Calculated properties

At the PBE+D3(BJ) level, ordered AlP0.4As0.6 [R3m, rhombohedral] shows an electron effective mass of 0.35 m0.
At the PBE level, Pb2HfTiO6 [Pmm2, orthorhombic] (+1.6% (001) biaxial strain, out-of-plane dimension fixed) (remark: doubtful) shows an electron effective mass of 1.26 m0.
At the LDA level, PbMgSeTe [P3m1, trigonal] shows an electron effective mass of 0.38 m0.
At the PBE level, AgAsO3 [R3m, rhombohedral] shows an electron effective mass of 0.37 m0.
At the GFN1-xTB (tight binding) level, Ge3Si11 [Imm2, orthorhombic] (remark: doubtful) shows an electron effective mass of 0.49 m0.
According to PBE, Ba2PTaS6 [R-3] has an electron effective mass of 0.15 m0.
According to PBE, Ga2AlP2As [P3m1, trigonal] has an electron effective mass of 0.10 m0.
According to PBEsol, W2MoO9 [Cmmm, orthorhombic] (remark: doubtful: the gap is so narrow that the bands may be inverted) has an electron effective mass of 0.22 m0.
According to mBJ, CsLuTi2O6 [Amm2, orthorhombic] (at a pressure of 6 GPa) has an electron effective mass of 1.73 m0.
According to GLLB-SC, MgO [Fm-3m] has an electron effective mass of 0.41 m0.
According to revPBE+D3(BJ), rock-salt LiCl [Fm-3m, cubic] (at a pressure of 4.5 GPa) has an electron effective mass of 0.42 m0.
At the PBE+D3(BJ) level, Bi4O4Cl3Br [Amm2, orthorhombic] ((001) in-plane biaxial strain of -3%) shows an electron effective mass of 0.38 m0.
According to LDA, YSc2N3 [Cmcm, orthorhombic] (under uniaxial strain of -2.25% in the [010] direction) has an electron effective mass of 0.35 m0.
At the SCAN level, BiSbS3 [Pmc21, orthorhombic] (remark: doubtful) shows an electron effective mass of 0.34 m0.
According to revPBE, Al3PAs2 [Imm2, orthorhombic] (remark: doubtful) has an electron effective mass of 0.33 m0.
According to PBEsol, MgHgZnTe3 [Cm, monoclinic] has an electron effective mass of 0.07 m0.
According to TPSS, YLuSi2O7 [C2, monoclinic] (under uniaxial strain of -1.6% in the [001] direction) has an electron effective mass of 0.49 m0.
According to rev-vdW-DF2, ordered Sn0.5Ge0.5Se [Pmc21, orthorhombic] ((001) in-plane biaxial strain of +0.5%) (remark: doubtful) has an electron effective mass of 0.26 m0.
At the r2SCAN+rVV10 level, MnBr2 [C2/m, monoclinic] ((001) in-plane biaxial strain of +1.6%) (remark: doubtful) shows an electron effective mass of 1.76 m0.
According to PBE, ordered Sc0.6Al0.4N [R-3m, rhombohedral] ((0001) in-plane biaxial strain of -1.5%) has an electron effective mass of 0.30 m0.
According to PBE, InGaAl2O6 [R3, rhombohedral] ((0001) in-plane biaxial strain of +0.5%) has an electron effective mass of 0.29 m0.
According to SCAN, Hf2ZrO6 [P-3m1, trigonal] has an electron effective mass of 1.06 m0.
According to revTPSS, Sr3HfZr2O9 [P4/mmm] has an electron effective mass of 0.50 m0.
According to PBE, Cd5Zn2SSe6 [R3m, rhombohedral] ((10-10) in-plane biaxial strain of +1.5%) has an electron effective mass of 0.08 m0.